Calculated properties

Ni₂SeTe₂ (P1̄), (001)-oriented surface, 19.9-Å-thick slab / HSE06 (remark: doubtful: it includes the strain energy of another functional's geometry) / surface energy 0.1 J/m2
Na₃NbS₂Se₂ (Fmm2), neutral vacancy on the Nb sublattice (V_Nb), 32-atom simulation cell / r²SCAN / net spin moment of the cell 1 μB / largest spin moment on one atom 0.402 μB
Cu2SiS3, (010) film, about 11 Å thick (on the ordered crystal's own axes), with Se for the outermost S / PBEsol / calculated smallest direct gap 0.286 eV
Ag₂Te₃ (Immm), (001)-oriented surface, 9.9-Å-thick slab / r²SCAN+SOC (remark: doubtful) / work function 5.1 eV
PdNi3 (R-3m), (11-20) surface, 3.9 Å film / LDA (remark: doubtful: it includes the strain energy of another functional's geometry) / surface energy 2.9 J/m2
Na₃ErCl₆ (P2₁/c), (010)-oriented surface, 7.3-Å-thick slab / CHGNet 0.3.0 (machine-learned potential) / surface energy 0.2 J/m2
Rh3Pt7, (100) film, about 14 Å thick ({110} on the underlying cubic axes), with Au for the outermost Pt / PBEsol / density of states within about 0.2 eV of the Fermi level 1.760 states/eV per atom
zinc-blende MgSe (F-43m), Bi substituting for Se, 1 in 27 / WC / net spin moment of the cell 1 μB / largest spin moment on one atom 0.533 μB